Simulation summary

formula	symmetry	system	experiment	method	result
Hf5N6Nb	P-3m1	(0001)-plane biaxial strain: +1%	-	DFT (r2SCAN)	computed electronic band gap 0.0 eV
wurtzite ZnSe	P63mc	+2.4% biaxial strain in the (10-10) plane, other dimensions held	-	PBEsol+D3	wavenumber of the lowest-lying optical phonon at the Brillouin zone centre (negative if imaginary) 47.44 cm⁻¹
CoFe	C2/m	-	CoFe (phase not stated): band gap 0 eV (metallic, no gap)	PW91	computed electronic band gap 0.0 eV
HfTi3O8	Cmmm	+1.5% biaxial strain in the (100) plane	-	DFT (r2SCAN)	harmonic average of the effective mass of holes over crystal directions 2.197 m₀; strain energy 8.578 meV/atom; average in-plane stress (tensile positive) 8.428 GPa